Calculated properties

BGeLiO4 (I-4), nitrogen-on-oxygen substitution / r2SCAN with HSE06 band edges / no-phonon line energy for hole trapping by the defect in charge state -1 3.53 eV / structural relaxation energy after a defect of charge -1 captures a hole 1.29 eV / average vibrational quantum for hole capture by a center of charge -1 84 meV / lower bound on the Huang–Rhys factor S for hole capture in charge state -1 15.3 / classical barrier ΔE_b for non-radiative hole capture in the -1 charge state 0.98 eV / E_em (radiative h⁺ capture, initial charge -1) 2.25 eV
clinopyroxene CaGe2MgO6, nitrogen-on-oxygen substitution, Wyckoff site 8f, x = 0.14, y = 0.03, z = 0.01 / r2SCAN with HSE06 band edges / ZPL energy for electron capture by the 0 charge state 3.07 eV / reorganisation energy λ for electron capture by a centre of charge 0 1.42 eV / average phonon energy for electron capture in charge state 0 56 meV / lower limit of the Huang-Rhys parameter for electron capture at q = 0 25.6 / configuration-coordinate crossing-point barrier for electron capture by the 0 charge state 0.47 eV / E_em (radiative e⁻ capture, initial charge 0) 1.64 eV
HfO7Si2Sn (C2), hafnium vacancy / r2SCAN with HSE06 band edges (remark: further charges may be stable) / ZPL energy for electron capture by the -3 charge state 1.67 eV / reorganisation energy λ for electron capture by a centre of charge -3 0.99 eV / average phonon energy for electron capture in charge state -3 73 meV / configuration-coordinate crossing-point barrier for electron capture by the -3 charge state 0.12 eV / E_em (radiative e⁻ capture, initial charge -3) 0.68 eV / emission bandwidth at room temperature for electron capture by a center of charge -3 0.67 eV
La2O2Te (I4/mmm), Te vacancy / r2SCAN with HSE06 band edges (remark: further charges may be stable) / no-phonon line energy for hole trapping by the defect in charge state +1 1.62 eV / structural relaxation energy after a defect of charge +1 captures a hole 0.41 eV / average vibrational quantum for hole capture by a center of charge +1 31 meV / lower bound on the Huang–Rhys factor S for hole capture in charge state +1 13.3 / classical barrier ΔE_b for non-radiative hole capture in the +1 charge state 0.90 eV / E_em (radiative h⁺ capture, initial charge +1) 1.21 eV